Computed values

Q: What does r2SCAN linear response, Monte Carlo give for BaFeON [P31]?
A: The Néel point calculated by the linear-response method is 1194 K.

Q: What does r2SCAN linear response, Monte Carlo give for tetragonal CaVHO₂ [P4/mmm]?
A: The Néel point calculated by the linear-response method is 536 K.

Q: What does r2SCAN linear response, Monte Carlo give for rhombohedral LaAc₃Fe₄O₁₂ [R-3c]?
A: The Néel point calculated by the linear-response method is 697 K.

Task: estimate the r2SCAN linear response, Monte Carlo result for orthorhombic CsMgFeTe₃ [Cmcm] (transition: Néel).
Answer: Néel point calculated by the linear-response method 287 K

Task: estimate the r2SCAN linear response, Monte Carlo result for rhombohedral KTiTe₂ [R3m].
Answer: Néel point calculated by the linear-response method 221 K

Q: What does r2SCAN linear response, Monte Carlo give for SrReO3 [Pm-3m]?
A: The Néel point calculated by the linear-response method is 1162 K.

Task: estimate the r2SCAN linear response, Monte Carlo result for LiVF3 [R-3] (transition: Néel).
Answer: Néel point calculated by the linear-response method 209 K

Q: What does r2SCAN linear response, Monte Carlo give for tetragonal KNiFeF₆ [P4mm]?
A: The Néel point calculated by the linear-response method is 324 K.

Q: What does r2SCAN linear response, Monte Carlo give for tetragonal Ac₂NiO₄ [I4/mmm]?
A: The Néel point calculated by the linear-response method is 240 K.

Task: estimate the r2SCAN linear response, Monte Carlo result for rhombohedral vanadium phosphorus triselenide [R-3].
Answer: Néel point calculated by the linear-response method 267 K

Q: What does r2SCAN linear response, Monte Carlo give for orthorhombic manganese telluride [Pnma]?
A: The Néel point calculated by the linear-response method is 223 K.
When MnTe (NiAs (B8_1) type, P63/mmc) is measured, the Néel temperature is 307 K (from susceptibility maximum, resistivity and specific heat anomalies).

Task: estimate the r2SCAN linear response, Monte Carlo result for orthorhombic lithium iron(III) oxide [Pmc2₁].
Answer: Néel point calculated by the linear-response method 695 K
Measurements on LiFeO2 (γ (Q_I), tetragonal, ordered, I41/amd) find a Néel temperature of 315 K.